Calculated properties

[LAK on r²SCAN geometries] amorphous InGaZnO₄ cooled from the melt at 270 K/ps, O atom (bonded to 1 Ga and 3 Zn; 3.25 Å from the defect) at interstitial H (charge +1; as a hydroxyl; nearest metals Zn at 2.2 Å, Ga at 2.4 Å, Zn at 2.6 Å, Zn at 2.7 Å and In at 2.7 Å) (remark: such values missed their lab check; a learned potential made the glass): ¹⁷O quadrupole coupling constant (C_Q) = -3.12 MHz